{"compound": "bare Ru(0001)", "system": "methanesulfonic acid adsorbed, 1.01 nm² cell", "method": "r2SCAN+rVV10", "remark": "a lower, reacted state exists", "shortest distance from the molecule's O to the surface's Ru [Å]": 2.29, "elongation of the molecule's most stretched O-H bond on adsorption [%]": 6, "net Bader charge of the adsorbed molecule [e]": -0.06}